DFT results

Crystal  Space group  Theory  Result
BeMoN2  P63mc  DFT (r2SCAN)  bulk elastic modulus 291 GPa
Ti₂CO₂  Pmn2₁, no. 31  r2SCAN+rVV10  formation energy with respect to competing phases 70 meV per atom; cohesive energy Ec 7.03 eV per atom; DOS at the Fermi level 0.06 per eV per atom
SrNiN  Pnma, no. 62  DFT (PBEsol)  net spin moment 0.00 Bohr magnetons per atom
Ca2VMoN4  P63/mmc  DFT (r2SCAN)  calculated density 5.32 g/cm³; formation energy with respect to competing phases 102 meV per atom; cohesive energy Ec 5.34 eV per atom; DOS at the Fermi level 0.05 per eV per atom